compound & space group & case & lab value & method & remark & result \\
\hline
ordered Ba$_{0.5}$Ca$_{0.5}$RuO$_{3}$ & No. 31 & P = 2.5 GPa & - & GGA-PBEsol & - & volume 12 Å³ per atom \\
ScKS$_{2}$O$_{8}$ & No. 12 & - & ScKS2O8 (phase not stated): refractive index 1.528 (single crystal, at 589 nm, in the basal plane, crystals regarded as uniaxial positive) & r²SCAN & - & onset of strong absorption (10 per μm) 5.382 eV; reflectance at 589 nm 5.850 %; refractive index at 589 nm 1.638; extinction coefficient at 589 nm 0.000; refractive index at 193 nm 1.491; extinction coefficient at 193 nm 0.085 \\
BiIn$_{5}$S$_{2}$Te$_{7}$ & No. 8 & - & - & rVV10 & without LO-TO splitting & highest zone-center phonon 230 cm⁻¹ \\
Ag2HgGeSe4 & Pmn21 & - & - & r²SCAN & - & lattice constant a 8.243 Å; lattice constant b 7.372 Å; lattice constant c 6.993 Å; density 6.290 g/cm³; mean distance to the nearest neighbour 2.472 Å \\
SbAs$_{3}$S$_{4}$Te$_{2}$ & No. 8 & lattice parameters set to SbGa$_{3}$S$_{4}$Te$_{2}$ values & - & GGA-PBEsol & - & calculated smallest direct gap 0.580 eV \\
Pb$_{5}$HgS$_{6}$ & No. 12 & (001) biaxial strain, ε = -0.8% & - & HSE06 & - & calculated band gap 1.1 eV \\
Na2GaH5 & P4/mmm & - & - & SCAN & - & hole mass (harmonic mean over directions) 0.725 m_e \\
Ba$_{3}$Ge$_{4}$ & No. 65 & (001) biaxial strain, ε = -0.5% & - & GGA-PBEsol & - & calculated band gap 0.0 eV \\